Calculated properties

The Si PKA in Si (elemental silicon) (Fd-3m) (bonded to 4 Si, 144-atom cell at 0 K, kicked about 3° off [311], 32° from pointing at a bonded neighbour, on a line that passes 1.2 Å from the Si atom 2.0 Å ahead, one trajectory after a recoil of 11.9 eV) was studied in r2SCAN molecular dynamics, where its PKA displacement magnitude Δr(t = 38.67 fs) equals 1.88 Å and its PKA displacement magnitude Δr(t = 55.06 fs) equals 2.24 Å.
Within r2SCAN molecular dynamics, a recoiling O atom in SiO2 (α-quartz structure, bonded to 2 Si, 180-atom cell at 0 K, kicked along [0.45 0.55 -1 -0.62], 48° from pointing at a bonded neighbour, on a line that passes 0.6 Å from the O atom 4.5 Å ahead, one trajectory after a recoil of 22.6 eV) is found to have a PKA displacement magnitude Δr(t = 27.67 fs) of 2.90 Å, a PKA displacement magnitude Δr(t = 42.5 fs) of 3.70 Å, a PKA displacement magnitude Δr(t = 63.74 fs) of 4.28 Å, a PKA displacement magnitude Δr(t = 94.48 fs) of 4.98 Å, a PKA displacement magnitude Δr(t = 140.4 fs) of 5.04 Å and a PKA displacement magnitude Δr(t = 210.45 fs) of 4.80 Å.
A recoiling As atom in GaAs (F-43m) (bonded to 4 Ga, 144-atom cell at 0 K, kicked about 3° off [110], 33° from pointing at a bonded neighbour, on a line that passes 0.2 Å from the As atom 4.0 Å ahead, one trajectory after a recoil of 27.1 eV) was studied in r2SCAN molecular dynamics, where its PKA displacement magnitude Δr(t = 680.54 fs) equals 4.36 Å and its PKA displacement magnitude Δr(t = 1018.04 fs) equals 4.65 Å.
Within r2SCAN molecular dynamics, the O PKA in HfO2 (hafnium(IV) oxide) (monoclinic baddeleyite structure, axes a < b < c, β = 99°, bonded to 3 Hf, 192-atom cell at 0 K, kicked about 3° off the line of one of its bonds, away from that neighbour, 33° from pointing at a bonded neighbour, 112° from the c axis, on a line that passes 1.0 Å from the O atom 2.3 Å ahead, one trajectory after a recoil of 29.7 eV) is found to have a PKA displacement magnitude Δr(t = 312.86 fs) of 3.79 Å and a PKA displacement magnitude Δr(t = 470.36 fs) of 3.91 Å.